Simulation summary

Q: What does r²SCAN+rVV10 give for the band of the Al-Mo stretch of Mo bonded to four Al, two Cl and O (mixed with the motion of the slab's own bonds; one mode per cell) at the reacting site after the step MoO2Cl2 → MoOCl2* + O* on bare (111)-oriented Al (supercell cross-section 1.1 nm²) (remark: such values missed their lab check in r2SCAN+rVV10; the product may have lower forms; less sure, as it couples to atoms that were held)?
A: The vibrational frequency in the harmonic approximation is 312 cm⁻¹.

Q: What does RPBE//rev-vdW-DF2 give for the bond-breaking step CHCHCHC* → CHCHC* + CH* on the Mo/Si-terminated (110) slab of tetragonal MoSi2 (remark: not checked against measurements)?
A: The ΔE of reaction with adsorbates at infinite separation is -0.74 eV.